Calculated properties

We ran r2SCAN+rVV10 on the reaction O-H* + Ti(NMe2)4 → O-Ti(NMe2)3* + HNMe2 (Ti(NMe2)4 = tetrakis(dimethylamido)titanium) on amorphous SiO2 with a methylated surface, used as a model of SiOCH, having 2.8 Si-CH3 and 1.4 OH per square nanometer (cell footprint 1.45 nm²) (remark: one patch of a glass that a learned potential made; the slab may have a lower form) and found that its Ti-O distance of the bond formed in the reaction, in the product geometry is 1.87 Å.

We ran r2SCAN+rVV10 on the reaction TiCl4 → TiCl3* + Cl* (with one of the surface's OH pulled off it and onto the Ti, so that the unit has no bond to the surface) on Cu2O(100) with bridging OH at an areal density of 5.6/nm², standing in for copper's native oxide (cell footprint 1.43 nm²) (remark: a product has no bond to the surface, and might desorb) and found that its Ti-O distance of the bond formed in the reaction, in the product geometry is 1.73 Å and its Cl-Cu distance of the bond formed in the reaction, in the product geometry is 2.15 Å.